DFT results

Formula	Symmetry	Theory	Lowest zone-center optical phonon frequency (negative if imaginary) [1/cm]	Average lattice thermal conductivity at 300 K [W m-1 K-1]	Basal-plane (⊥ c) lattice thermal conductivity at T = 300 K [W m-1 K-1]	c-axis lattice thermal conductivity at 300 K [W m-1 K-1]	Lattice thermal conductivity (κxx + κyy + κzz)/3 at 300 K with one isotope per element [W m-1 K-1]
BeGeSb₂	I4̄2d	PET-OMat-S (machine-learned potential)	69.06	27.16	26.94	27.59	28.43